## tetragonal InPt₂Ba₅ in I4/mcm
r2SCAN results
net magnetic moment: 0.0 μB per atom

## half-Heusler TiFeTe, compare: mixture
BEEF-vdW results
formation energy in BEEF-vdW: -0.412 eV per atom
spread of the formation energy over BEEF-vdW's ensemble: 0.163 eV per atom
spread of the energy above the mixture of its competing phases: 80 meV per atom
share of the ensemble in which it lies below the mixture of its competing phases: 29 %

## triclinic VO₂F·H₂O in P1
r2SCAN+D4 results
shear modulus: 16 GPa
Young's modulus: 41 GPa

## cubic AlNi₆Nb in Fm3̄m
r2SCAN results
net magnetic moment: 0.0 μB per atom

## cubic Sr₁₂Ge₃SiO₈ (100) in I23
r2SCAN results
surface energy: 0.9 J/m²

## cubic SnPdTe in P2₁3
r2SCAN results
density: 8.26 g/cm³
energy above competing phases: 30 meV/atom
cohesive energy: 3.63 eV/atom
states at Fermi level: 0.25 per eV per atom

## orthorhombic Al₄Pb₃O₉ in Cmm2
HSE06 results
computed least direct gap: 3.80 eV
computed band gap with spin-orbit coupling: 3.34 eV
density: 6.32 g/cm³
energy above competing phases: 79 meV/atom

## monoclinic NiCdGe₂O₆ in C2/c
r2SCAN results
density: 5.87 g/cm³
energy above competing phases: 13 meV/atom
cohesive energy: 4.66 eV/atom

## Sc3ThZrCN4 in C2/m, (100) surface
r2SCAN results
surface energy: 0.7 J/m²

## Ba9Bi2Te6 in P21/c
r2SCAN+rVV10 results
formation energy: -1.8 eV per atom

## CsTi30Ga9C18O6 in P-62m
r2SCAN results
density: 4.96 g/cm³
energy above competing phases: 29 meV/atom
cohesive energy: 6.26 eV/atom
states at Fermi level: 0.37 per eV per atom

## tetragonal Cd₂TlLiTe₄ in I4̄2m
the study of doping limits (r2SCAN+rVV10, against HSE06's band edges) results
p-type doping limit above the valence-band top: 0.61 eV
n-type doping limit below the conduction-band bottom: 0.55 eV

## K2(HCO3)F·H2O in P21/m
HSE06 results
computed least direct gap: 6.95 eV

## cubic TiOs₂Ge in Fm3̄m
HSE06 results
computed band gap: 0.6 eV

## triclinic Fe₂P₂O₇ in P1̄
r2SCAN+U results
largest atomic moment: 3.42 μB
magnetisation: 0.00 T
lead of parallel spins over the best other order: -3 meV per magnetic atom

## orthorhombic AlTi₂HfN (011) in Cmcm
r2SCAN results
surface energy: 2.2 J/m²

## orthorhombic AlLu₃C₃ in Pnma
HSE06 results
computed least direct gap: 0.51 eV
computed band gap with spin-orbit coupling: 0.47 eV

## tetragonal Bi₂Co₂VSc (102) in I4̄2d, non-spin-polarized
r2SCAN results
surface energy: 1.4 J/m²

## monoclinic Ga₄NbZr in C2/m
r2SCAN results
volume: 17 Å³ per atom

## tetragonal BiAsO₃ in I4₁md
r2SCAN results
bulk modulus: 22 GPa

## ScClF2 in Cmcm
HSE06+D3 results
volume: 17 Å³ per atom

## cubic Ga₂Os₃As₅ in I4̄3m
G0W0 with spin-orbit coupling results
computed band gap: 0.6 eV

## ScB2C2 in Pbam
r2SCAN results
shear modulus: 160 GPa
Young's modulus: 379 GPa

## Ga2SeS in Pmn21
HSE06 results
computed band gap: 2.5 eV